Calculated properties

- amorphous-phase La$_{2}$Si$_{2}$O$_{7}$, reaction La-O + HBr → La-Br + H-O of one molecule with one La-O bond, reacting bond 2.64 Å, picked for a low product, attacked La CN(O) = 9, leaving O CN(La) = 3, angles to the bond 95°/138°, in the product: r2SCAN+rVV10 (remark: a learned potential made the glass; other bonds change too; the molecule falls apart with no barrier; the attacked bond doesn't fully break) Bader charge on La at the site of attack 2.23 e, net Bader charge on the departing O -1.33 e, partial charge (Bader) on the molecule's Br -0.70 e, AIM charge on the hydrogen atom being transferred 0.62 e
- gaseous MoCl2I2: PBE0-D3(BJ)//ωB97X-D3(BJ) (remark: the singlet is spin-contaminated, so the true gap may be twice this) energy of the singlet state with respect to the triplet state 34.0 kJ/mol
- thermal ALD of Mo$_{5}$Si$_{3}$ on its own Si-terminated (110) face with the molybdenum precursor Mo(N(CH$_{3}$)$_{2}$)4 followed by the co-reactants SiCl$_{4}$ and then H$_{2}$, doses: 10 Pa for 2 s then 100 Pa for 10 s then 100 Pa for 10 s, with 5 s purges: a mean-field microkinetic model on rev-vdW-DF2 (worse than guessing on published processes) (remark: this model missed its lab check; growth from the precursor alone may be false; the model has no sink for the precursor's carbon, so any that stays limits growth; no growth of Mo5Si3, with solid C favoured; that may be false, as this functional puts deposition too far uphill) net Mo atom uptake per ALD cycle at 100 °C 0.00 atoms/nm², net Si atom uptake per ALD cycle at 100 °C 0.00 atoms/nm²
- Ge(110) surface with all other surface sites capped by H, reaction AsH2* + H* → AsH* + H2(g) (elimination from an adsorbed fragment; the group's H leaves with the other site's H) at two bonded surface atoms (Ge-AsH2 and Ge-H), in-plane supercell area 1.36 nm²: RPBE//r2SCAN+rVV10 (remark: not checked against measurements; the path's product lies well above the lowest) overall reaction energy, products separated 1.40 eV, surface reaction energy excluding product desorption 1.42 eV, E$_{des}$ (product) -0.03 eV
- wurtzite GaN with In on 16.7% of the cation sites, (0001) film at -2% biaxial strain, one quasi-random Ga40In8N48 cell, uniform polarization reversal through the layered hexagonal structure: LDA (remark: the same calculation in r2SCAN+rVV10 missed its lab check; real films switch at far lower fields) intrinsic coercive field from max. dE/dP along the path, forward switching 53.1 MV/cm, intrinsic coercive field from the maximum slope of the switching path, backward 53.4 MV/cm
- gas-phase dissociative ionization e⁻ + MgCl(NMe2) → MgCl + NMe2⁺ (rearranged) + 2 e⁻: CCSD(T)//ωB97X-D3(BJ) (remark: not checked against measurements) thermochemical threshold at 0 K 8.67 eV
- Ni/Pt(100), single adatom at a close-packed step: PBEsol energy at the lower step edge relative to the terrace -0.172 eV
- 4H-silicon carbide in P6$_{3}$mc, No. 186, $\mathrm{Al_{Si}}$, 4H polytype, charge 0, spin 1/2, on the hexagonal site of Si, about C1 symmetry, nucleus: C with 4 Si at 1.89 to 1.90 Å, 6.25 Å from the atom with the most spin: r2SCAN on HSE06 geometries (remark: the cell is far too small for this state; sensitive to the k-mesh; rough, as it's sensitive to the k-mesh; in a test radical the isotropic part was over 25% off the all-electron value) isotropic ¹³C hyperfine coupling constant 5.88 MHz, axial component b of the carbon-13 hyperfine tensor (A∥ = a + 2b) 4.38 MHz
- bixbyite indium oxide in Ia$\bar{3}$, No. 206, $\mathrm{Ir_{In}}$, charge +3, spin 3/2, on the In site with 6 O at a mean 2.18 Å, about S6 symmetry, nucleus: In with 6 O at 2.11 to 2.27 Å, 3.88 Å from the atom with the most spin, mean of 6 alike: DD-PBE0 on HSE06 geometries (remark: the isotropic part lacks core polarization) isotropic hyperfine coupling constant a$_{iso}$ for ¹¹⁵In -6.81 MHz, axial component of the ¹¹⁵In hyperfine tensor, (A∥ − a$_{iso}$)/2 0.58 MHz
- GaSb (F-43m) with Si on 6.25% of the Ga sites (1.1×10²¹ cm⁻³), periodic array of neutral dopants, at the undoped r2SCAN+rVV10 lattice, no spin-orbit coupling: LAK on r2SCAN geometries (remark: not checked against measurements; the sampled k-points may miss some valleys) ε$_{F}$ − ε$_{c}$ for the undoped host with a jellium background at matched electron concentration 0.566 eV
- amorphous Al$_{2}$O$_{3}$ surface with F at an areal density of 7.2 atoms/nm², C atom (bonded to 3 H and C) of intact adsorbed Pt(MeCp)Me3, adsorption density 0.90 nm⁻²: HSE06 ΔSCF on r2SCAN+rVV10 geometries (remark: not checked against measurements; one small patch, and a learned potential made the glass; the surface is metastable, as it has a lower form) core-level C 1s binding-energy shift (relative to C bonded to 3 H and C in gaseous Pt(MeCp)Me3) 0.19 eV
- P21/c ZrO$_{2}$ with 12.5% of the cations replaced by Ti, epitaxial constraint: polar phase (111), biaxial strain +2%, orientation of lowest energy for this phase, 1 SQS, Zr$_{28}$Ti$_{4}$O$_{64}$: r2SCAN+rVV10 (remark: not checked against measurements; the polar phase is strongly distorted) total energy difference with respect to the Pca2_1 ferroelectric film -8.3 meV per formula unit